Q: What does DSH give for β-zirconium nitride bromide?
A: The calculated VBM–CBM gap is 3.0 eV.

Q: What does M11 give for rhombohedral ZnSiO₃ (zinc metasilicate) [R3c, no. 161]?
A: The calculated VBM–CBM gap is 12.4 eV.

Task: estimate the HISS result for trigonal AgCu₄Ir [P3m1, no. 156] (+3% [11-20] uniaxial strain).
Answer: calculated VBM–CBM gap 0.0 eV

Task: estimate the LDA result for tetragonal CuBaPS₄ [I-4, no. 82] (biaxially strained by +3% in the (001) plane).
Answer: calculated VBM–CBM gap 2.1 eV

Q: What does r2SCAN+D3(BJ) give for monoclinic C₅H₆O₂ [P2₁/c, no. 14] (at 3 GPa)?
A: The calculated VBM–CBM gap is 2.9 eV.

Q: What does LDA give for monoclinic Sn₃MgSr₂ [Cm, no. 8]?
A: The calculated VBM–CBM gap is 0.0 eV.

Q: What does HISS+SOC give for orthorhombic AgIrLa [Imma, no. 74] (lattice fixed to that of LaIrCu)?
A: The calculated VBM–CBM gap is 0.0 eV.

Q: What does GGA-PBEsol give for orthorhombic GaIn₄PSb₄ [Imm2, no. 44]?
A: The calculated VBM–CBM gap is 0.0 eV.

Q: What does DD-RSH-CAM give for Mg2LaTaO6 [R-3]?
A: The calculated VBM–CBM gap is 7.1 eV.

Q: What does HSE03 give for rhombohedral SnIn₂Au₄Ca [R-3m, no. 166]?
A: The calculated VBM–CBM gap is 0.0 eV.

Q: What does DSH give for trigonal SnHfO₄ [P-3m1, no. 164]?
A: The calculated VBM–CBM gap is 4.7 eV.

Task: estimate the r²SCAN result for orthorhombic Al₅Rh₆Ti [Cmmm, no. 65].
Answer: calculated VBM–CBM gap 0.0 eV

Q: What does MGGAC give for Na2ZnBr4 [Cmmm] (+2% biaxial strain in the (001) plane)?
A: The calculated VBM–CBM gap is 4.5 eV.

In the lab, unstrained CaTiO3 (Pnma) shows a band gap of 3.5 eV (approximate value).
Task: estimate the r²SCAN result for tetragonal calcium titanium trioxide perovskite (uniaxially strained by +2.4% along [100], zero transverse strain).
Answer: calculated VBM–CBM gap 2.6 eV

Q: What does r2SCAN+rVV10 give for YScTaNbO8 [P2] (+1% uniaxial strain along [100])?
A: The calculated VBM–CBM gap is 4.1 eV.

Task: estimate the r²SCAN result for orthorhombic In₂TlHg₃Y₃Mg₃ [Imm2, no. 44] (applied [010]–[001] shear of +2.25%).
Answer: calculated VBM–CBM gap 0.0 eV

Task: estimate the HSEsol result for tetragonal ZnTl₂F₄ [I4/mmm, no. 139] (biaxially strained by -2% in the (001) plane).
Answer: calculated VBM–CBM gap 4.7 eV

Task: estimate the HSE06+D3(BJ) result for rhombohedral In₃Te₄ [R-3m, no. 166] (-1.5% [0001] uniaxial strain).
Answer: calculated VBM–CBM gap 0.0 eV

Task: estimate the HSE result for orthorhombic CaSr₂NAs [Imma, no. 74].
Answer: calculated VBM–CBM gap 1.1 eV

Task: estimate the PBEsol+DMFT result for trigonal TiTa₂Si₃C₆ [P3m1, no. 156].
Answer: calculated VBM–CBM gap 0.0 eV

Q: What does r²SCAN give for hexagonal AlInZn₄O₇ [P6₃/mmc, no. 194] (-2.4% [1-100] uniaxial strain)?
A: The calculated VBM–CBM gap is 1.7 eV.

Task: estimate the r2SCAN0 result for orthorhombic MgCu₂Cl₄ [Aem2, no. 39] (at 1.5 GPa).
Answer: calculated VBM–CBM gap 3.9 eV

Q: What does HSE give for Pd5Ag2Cu2Sn3 [Imm2] (-1.2% uniaxial strain along [001])?
A: The calculated VBM–CBM gap is 0.0 eV.

Q: What does HSE06+D3(BJ) give for triclinic C₁₂H₁₀AgN₁₂ [P-1, no. 2] (remark: doubtful: the cells may be in different spin or electronic states, so their differences needn't come from the stated change)?
A: The calculated VBM–CBM gap is 0.0 eV.

Task: estimate the v2-sregTM result for monoclinic GaOsO₄ [P2₁/c, no. 14] (biaxially strained by +1% in the (100) plane).
Answer: calculated VBM–CBM gap 0.0 eV

Measurements on Cu2CdGeS4 (Pmn21) find a band gap of 2.05 eV (orthorhombic).
Task: estimate the sX-LDA result for wurtzite-stannite copper cadmium germanium sulfide [Pmn2₁, no. 31].
Answer: calculated VBM–CBM gap 1.8 eV

Q: What does TASK give for cubic YLiCs₂I₆ [Fm-3m, no. 225] (-1% [110] uniaxial strain)?
A: The calculated VBM–CBM gap is 4.3 eV.

Task: estimate the HSE result for Pt2Si3 [P63/mmc].
Answer: calculated VBM–CBM gap 0.0 eV

Q: What does r²SCAN give for orthorhombic Ir₂MgN₆ [Cmmm, no. 65]?
A: The calculated VBM–CBM gap is 0.0 eV.

Q: What does GGA-PBEsol give for Li3AgI4 [Amm2]?
A: The calculated VBM–CBM gap is 2.7 eV.

Task: estimate the M06-HF result for orthorhombic PtLa₄O₈ [Cmmm, no. 65] (at 1.5 GPa).
Answer: calculated VBM–CBM gap 10.0 eV

Q: What does SOGGA give for TaNb3W2Mo6 [Immm] (at 6 GPa)?
A: The calculated VBM–CBM gap is 0.0 eV.